| formula | space group | theory | ν of the strongest IR band [1/cm] | intensity of the strongest infrared line [km/mol] | sum of IR intensities [km/mol] | highest LO frequency of the IR-active modes [1/cm] |
|---|---|---|---|---|---|---|
| bismuth selenite (Bi2(SeO3)3) | P2_1/c | DFT-r2SCAN | 673 | 1269 | 10710 | 822 |
| Cr1 F7 Rb3 | P4/mbm | r2SCAN+U and HSE06 | 589 | 1118 | 2575 | 685 |
| O1 Sb1 Y1 Zn1 | P4/nmm | DFT-r2SCAN | 330 | 1662 | 3540 | 521 |
| SrO2 | Pnma | DFT-r2SCAN | 258 | 308 | 765 | 884 |